the gas-phase reaction Mo(MeCp)(CO)(NO) + SiH3NHSiH3 → MoH(N(SiH3)2)(MeCp)(CO)(NO), second reactant: a molecular model of an imide bridge; surface modeled: silicon nitride; ωB97X-D3(BJ); Hirshfeld charge on the Mo in the first reactant 0.43 e; H-N distance (reacting bond in the second reactant) 1.01 Å; H-N Mayer bond order (reacting bond in the second reactant) 0.91